Computed values

compound & case & method & thermochemical threshold at 0 K [eV] \\
\hline
gas-phase electron-impact dissociative ionization C2F3Cl + e⁻ → F⁺ + CFClCF + 2e⁻ & parent molecule: chlorotrifluoroethylene & CCSD(T)//ωB97X-D3(BJ) & 22.73 \\